Computed values

According to hybrid DFT (HSE06), Be on Al's site next to a vacancy of Al in wurtzite AlN [P63mc] (charge -1, spin 3/2, about Cs symmetry, nucleus: Al with 4 N at 1.85 to 1.90 Å, 3.79 Å from the atom with the most spin, mean of 2 alike) (remark: a state with opposed spins is lower; the ground state is unsure; the isotropic part lacks core polarization) has a principal ²⁷Al hyperfine value (smallest in size) of -6.45 MHz, a principal ²⁷Al hyperfine value (middle in size) of -7.77 MHz and a principal ²⁷Al hyperfine value (largest in size) of -7.82 MHz.
According to hybrid DFT (HSE06), a vacancy on the oxygen sublattice next to calcium at the aluminum position in α-aluminum oxide (charge +2, spin 1/2, about C1 symmetry, nucleus: Al with 6 O at 1.84 to 2.02 Å, 2.02 Å from the atom with the most spin) (remark: the isotropic part lacks core polarization) has a principal ²⁷Al hyperfine value (smallest in size) of -9.90 MHz, a principal ²⁷Al hyperfine value (middle in size) of -12.7 MHz and a principal ²⁷Al hyperfine value (largest in size) of -12.9 MHz.